DFT results

formula  system  functional  remark  result
the reaction Ru(Me-amd)2(CO)2* → Ru(CH3NC(CH3)NCH2)(Me-amd)(CO)2* + H* on Ru(10-15)  Me-amd: N,N'-dimethylacetamidinate  optB88-vdW//rev-vdW-DF2  this method puts whole depositions too far uphill  reaction energy with each species adsorbed separately -0.24 eV
a-SiO2 with a surface OH coverage of 4.1 per nm²  reaction MoOF4 → MoOF3* + F* at a full inhibitor layer of (dimethylamino)trimethylsilane (bound by SiMe3(NMe2) + H* → SiC3H9* + C2H7N; 2.8 per nm²), simulation cell cross-section 1.45 nm²  r2SCAN+rVV10  not checked against measurements; a product has no bond to the surface, and might desorb; one patch of a glass that a learned potential made; the slab has a lower form  reaction energy before product desorption, relative to the separated reactants -0.66 eV